r²SCAN gives F on O's site next to In on Hf's site in monoclinic HfO2 (P21/c) (charge 0, on the O site with 3 Hf at 2.04 to 2.14 Å) (remark: such values missed their lab check) an initial-state ΔBE(O 1s) vs. defect-free crystal (single atom at r = 3.3 Å from defect center) of -0.05 eV, an initial-state ΔBE(O 1s) vs. defect-free crystal (single atom at r = 3.6 Å from defect center) of 0.06 eV, an initial-state O 1s core-level binding-energy shift relative to the perfect crystal, averaged over 2 atoms 3.7 Å from the defect center of 0.04 eV, an initial-state ΔBE(O 1s) vs. defect-free crystal (single atom at r = 3.8 Å from defect center) of 0.06 eV, an initial-state ΔBE(O 1s) vs. defect-free crystal (single atom at r = 4.1 Å from defect center) of 0.12 eV and an initial-state ΔBE(O 1s) vs. defect-free crystal (single atom at r = 4.6 Å from defect center) of 0.14 eV. r²SCAN gives an As atom occupying a Si lattice site next to a Mg atom occupying a Si lattice site in low quartz (SiO2) (charge -1) (remark: such values missed their lab check) an initial-state ΔBE(O 1s) vs. defect-free crystal (single atom at r = 0.8 Å from defect center) of -0.67 eV, an initial-state ΔBE(O 1s) vs. defect-free crystal (single atom at r = 2.3 Å from defect center) of -3.11 eV, an initial-state ΔBE(O 1s) vs. defect-free crystal (single atom at r = 2.4 Å from defect center) of 0.55 eV, an O 1s binding energy shift from the defect-free crystal in the initial-state approximation, for one atom 2.8 Å from the defect centre (lower value of 2 site types at this distance) of -3.22 eV, an initial-state O 1s core-level binding energy shift relative to the pristine crystal for an atom 2.8 Å from the defect center (higher value of 2 inequivalent site types at that distance) of 0.61 eV and an O 1s binding energy shift from the defect-free crystal in the initial-state approximation, for one atom 3.0 Å from the defect centre (lower value of 2 site types at this distance) of -3.19 eV.